According to HSE06, Mg7Br12 [R-3] has a calculated electronic band gap of 2.72 eV. According to r2SCAN, Co2MnAl [Fm-3m] has a net magnetic moment μ of 1.03 μB/atom. In the lab, it shows a saturation moment per atom of 1 μB. At the r2SCAN level, InTi4N3 [P63/mmc] shows a theoretical density of 6.12 g/cm3, an energy relative to the most stable decomposition products of -14 meV atom⁻¹, a cohesion energy of 6.02 eV atom⁻¹ and a density of states at the Fermi energy of 0.23 per eV per atom. According to r2SCAN, Li2Sc3Zr5N9 [Pm] has a formation enthalpy of -1.85 eV atom⁻¹. At the r2SCAN+rVV10 level, CaV2O6 [C2/m] shows a theoretical density of 3.27 g/cm3, an energy relative to the most stable decomposition products of 8 meV atom⁻¹ and a cohesion energy of 6.08 eV atom⁻¹. At the the study of doping limits (r2SCAN, against HSE06's band edges) level, K3LiNb4O12 [P4mm] shows an E_pin(p-type) − E_VBM of 1.51 eV. At the r2SCAN level, Li2Ta5Os3Ir3Al2Sn3 [C2] shows a bulk modulus B0 of 203 GPa. According to r2SCAN+rVV10, SbAsTe3 [C2/m] has a theoretical density of 6.19 g/cm3, an energy relative to the most stable decomposition products of -2 meV atom⁻¹ and a cohesion energy of 2.74 eV atom⁻¹. At the r2SCAN level, GaAs3O9 [P21/c] shows a volume per atom of 14.8 Å3/atom. At the HSE06, as a correction to r2SCAN+rVV10 level, a (001) slab of BiTa6O10(AsO4)5 [P-4] shows a HSE06 depth of the valence band maximum below the vacuum level of 10.73 eV and a hybrid-functional (HSE06) electron affinity at the most stable facet of 7.67 eV. At the r2SCAN level, Er6MgGe2S14 [P3] shows a formation enthalpy of -1.81 eV atom⁻¹. At the r2SCAN+D4 level, Pr7O8Te2 [I4mm] shows a volume per atom of 22.0 Å3/atom. At the r2SCAN level, NiTa3S6 [P6322] shows a bulk modulus B0 of 93 GPa. At the r2SCAN level, Ni4Pt4Cu6Sb5 [I-4] shows a bulk modulus B0 of 126 GPa. According to r2SCANh, In6Ga7BiP14 [R3] has a formation enthalpy of -0.35 eV atom⁻¹. According to RPBE, a (111) slab of Mg4Co7P6 [Im-3m] has a RPBE ΔE_ads(*O) of -0.05 eV, a *CO adsorption energy ΔE from RPBE of -1.48 eV and an O adsorption energy minus CO adsorption energy (RPBE) of 1.43 eV. According to r2SCAN, Co2Ru [Cmcm] has a calculated electronic band gap of 0.00 eV. At the r2SCAN+rVV10 level, NaBi3Se5 [C2/m] shows a bulk modulus B0 of 38 GPa. According to r2SCAN+D4, FrAc2SbTe2 [P63/mmc] has a bulk modulus B0 of 32 GPa. According to PBEsol, a (0001) slab of NbPd3 [P63/mmc] has an E_vac − EF of 4.93 eV. According to DD-r2SCANH with spin-orbit coupling, magnesium metagermanate ilmenite has an offset of the lowest direct gap above the band gap computed with DD-r²SCANH of 0.13 eV. At the HSE06 level, GeNb7S16 [P-1] shows a calculated smallest direct band-gap energy Eg,dir of 0.39 eV. At the r2SCAN+rVV10 level, Cs2NaTaTe4 [I-42m] shows a theoretical density of 5.01 g/cm3, an energy relative to the most stable decomposition products of 40 meV atom⁻¹ and a cohesion energy of 3.55 eV atom⁻¹. At the r2SCAN level, double half-Heusler Ti2FeNiSb2 [I-42d] shows a shear modulus G of 80 GPa and an elastic modulus of 204 GPa.